First-principles data

formula	symmetry	functional	μh (AMSET, 900 K) [cm2/V·s]	p-type PF_max (AMSET, 900 K) [μW/(cm K²)]	p-type Seebeck coefficient S (10¹⁹ cm⁻³, 900 K, AMSET) [μV/K]	dimensionless figure of merit at 900 K, optimized over hole concentration, for an assumed phonon thermal conductivity	hole mobility μh at 900 K along the second-highest-mobility axis (AMSET) [cm2/V·s]	hole POP scattering rate at 900 K (undoped crystal) [per ps]
orthorhombic CaZn₂O₃	Cmc2₁	AMSET without the carriers' screening of phonons (r2SCAN's bands fitted to HSE06's, with spin-orbit coupling)	0.0	2.5	590	0.21	0.0	949.2